First-principles data

Calculations on monoclinic Lu₂S₃O [Cm] with PBEsol yield a transverse speed of sound in a polycrystal of 2.231 km/s and an elastic Debye temperature of 277.8 K. With SOGGA, we obtain for monoclinic La₂PdNiCu(010) surface [P2₁/m] (8.3 Å thick film) (remark: doubtful: it includes the strain energy of another functional's geometry) a surface energy of 1.28 J/m2. With PBEsol, we obtain for rhombohedral nickel carbide a density of states within about 0.4 eV of the Fermi level of 0.615 states/eV per atom. Calculations on the (001) surface of Ti6CO2 [Pnnm] (4.4 Å film) with PBEsol yield a work function of 3.32 eV. Calculations on a Cu-on-Mg substitution (Cu_Mg) in tetragonal Mg₂AgAlS₄ [I4̄2m] (1 out of 10) with r2SCAN yield a net spin moment of the cell of 1 μB and a largest spin moment on one atom of 0.387 μB. Calculations on tetragonal TiMoC(110) surface [I4₁md] (7.5 Å thick film) with LDA yield a work function of 3.86 eV. With r2SCAN+rVV10, we obtain for monoclinic MnFe₂Pt₈(001) surface [C2/m] (11.8 Å thick film) a density of states within about 0.2 eV of the Fermi level of 0.677 states/eV per atom, a spin polarisation near the Fermi level of -23.17 % and a largest spin moment on one atom of 4.105 μB. Calculations on neutral interstitial Sn (Snᵢ) in trigonal Ti₆GaSn₂ [P31m] (supercell of 27 atoms) with PBEsol yield a density of states within about 0.4 eV of the Fermi level of 0.953 states/eV per atom. Calculations on Ge substituting for Si in Ir3Si [I4/mcm] (12.5% Ge) with optPBE-vdW yield a density of states within about 0.4 eV of the Fermi level of 0.654 states/eV per atom. Calculations on tetragonal TaVMnOs [I4/mmm] with MS-PBEl yield a computed band gap of 0.00 eV. Calculations on orthorhombic Zr₂Ni₂In [Cmmm] with PBEsol yield a formation energy of -0.52 eV/atom. Calculations on a neutral vacant Pd site (Va_Pd) (next to 3 Ag, 6 Pd and 5 Sc) in rhombohedral Sc₃Pd₄Ag [R3̄m] (32-site supercell, all Δμ = 0 relative to the elemental phases) with PBEsol (remark: doubtful) yield a formation energy of 1.44 eV. With HISS+SOC, we obtain for tetragonal CsRbH₂Cl₄(100) surface [I422] (10.7 Å thick film) a computed smallest direct gap of 6.923 eV. Calculations on Sb substituting for Te (site 3 of 3) in a sheet of HfZr2Se3Te3 (1 in 9) with PBEsol yield a work function of 5.11 eV. With SCAN+rVV10, we obtain for a Ga-on-Ti substitution (Ga_Ti) in trigonal Ba₃HfTi₂O₉ [P3̄m1] (1 out of 6) (remark: doubtful: it includes the strain energy of another functional's geometry) a substitution energy of 6.36 eV. Calculations on a (311) film of Li2O (about 14 Å thick, with Na for the outermost Li) with PBEsol yield an ionization energy of 2.87 eV.